Simulation summary

According to r2SCAN, the (01-12) surface of CsTh2TeSe2 (P-3m1) has a surface energy of 0.39 J/m².

According to r2SCAN+rVV10, the Bi<sub>4</sub>Pb<sub>3</sub>Pd<sub>3</sub> (116) surface (I4/m) has a surface energy of 0.68 J/m².

At the r2SCAN level, the NaS<sub>3</sub>Y<sub>2</sub> (105) surface (Immm) shows a surface energy of 0.71 J/m².

At the r2SCAN+rVV10 level, the (001) surface of BiMnSbSeS3 (Cmc21) shows a surface energy of 0.25 J/m².

According to r2SCAN+rVV10, the (310) surface of Ag5Bi4Se4S5 (I4/mmm) has a surface energy of 0.55 J/m².

According to r2SCAN, the (01-13) surface of MgAl2Ge2 (P-3m1) has a surface energy of 0.87 J/m².

At the r2SCAN level, the C<sub>3</sub>Ta<sub>2</sub>W (10-11) surface (P-6m2) shows a surface energy of 2.93 J/m².

At the r2SCAN level, the (112) surface of Cs3La8Ge7Se9 (Cm) shows a surface energy of 0.35 J/m².

According to r2SCAN, the (100) surface of RbAlTiO4 (Pna21) has a surface energy of 0.51 J/m².

According to r2SCAN, the (11-1) surface of NaBaHfSbO6 (P21/m) has a surface energy of 1.35 J/m².

According to r2SCAN, the ordered ZrGe<sub>0.75</sub>Si<sub>1.25</sub> (001) surface (Amm2) has a surface energy of 1.86 J/m².

At the r2SCAN level, the Ga<sub>6</sub>O<sub>14</sub>Sr<sub>4</sub> (10-11) surface (R3m) (remark: may be polar) shows a surface energy of 1.05 J/m².

At the r2SCAN level, the Ge<sub>5</sub>Lu<sub>6</sub>Mg<sub>5</sub>O<sub>24</sub> (100) surface (I-42d) (remark: may be polar) shows a surface energy of 1.76 J/m².

At the r2SCAN level, the Al<sub>10</sub>Cu<sub>3</sub>Se<sub>17</sub> (20-3) surface (C2) shows a surface energy of 0.48 J/m².

According to r2SCAN, the CdO<sub>5</sub>Sn<sub>2</sub> (100) surface (Cmcm) has a surface energy of 0.88 J/m².

At the r2SCAN+rVV10 level, the (201) surface of Ba2PdH4 (Pnma) shows a surface energy of 0.61 J/m².

At the r2SCAN+rVV10 level, the Ca<sub>5</sub>F<sub>6</sub>NO<sub>5</sub>WY (10-2) surface (P1) shows a surface energy of 0.92 J/m².

At the r2SCAN level, the Hf<sub>2</sub>NSb (10-11) surface (P6<sub>3</sub>/mmc) shows a surface energy of 1.17 J/m².

At the r2SCAN level, the Si<sub>2</sub>TiZr<sub>2</sub> (201) surface (P4/mbm) shows a surface energy of 1.96 J/m².

According to r2SCAN, the Al<sub>7</sub>As<sub>8</sub>S<sub>8</sub>TlZn<sub>8</sub> (01-18) surface (R3m) has a surface energy of 0.63 J/m².

At the r2SCAN level, the Mg<sub>2</sub>N<sub>2</sub>Zn (101) surface (Ibam) shows a surface energy of 1.26 J/m².

At the r2SCAN+rVV10 level, the GaMg<sub>2</sub>NaTe<sub>4</sub> (201) surface (C2/m) shows a surface energy of 0.28 J/m².

At the r2SCAN+rVV10 level, the IrTe<sub>3</sub> (110) surface (Im-3) shows a surface energy of 0.07 J/m².

According to r2SCAN, the Hf<sub>16</sub>O<sub>48</sub>PtZn<sub>15</sub> (211) surface (P1) has a surface energy of 1.44 J/m².

At the r2SCAN level, the AlInMgO<sub>6</sub>Si (012) surface (P2<sub>1</sub>) shows a surface energy of 1.39 J/m².

At the r2SCAN level, the Br<sub>5</sub>Cs<sub>3</sub>Zn (100) surface (I4/mcm) shows a surface energy of 0.13 J/m².

At the r2SCAN level, the full-Heusler Co<sub>2</sub>SiTi (110) surface shows a surface energy of 2.42 J/m².

According to r2SCAN+rVV10, the (101) surface of LiPN2 (I-42d) (remark: may be polar) has a surface energy of 2.60 J/m².

At the r2SCAN level, the (100) surface plane of clausthalite (lead selenide) shows a surface energy of 0.25 J/m².

According to r2SCAN, the Ge<sub>3</sub>MoZr<sub>4</sub> (210) surface (I4/mcm) has a surface energy of 2.03 J/m².

According to r2SCAN, the FeMn<sub>2</sub>N<sub>3</sub> (21-30) surface (P6<sub>3</sub>/mmc) has a surface energy of 1.19 J/m².

At the r2SCAN level, the AgHfScSe<sub>4</sub> (010) surface (Pm) shows a surface energy of 0.53 J/m².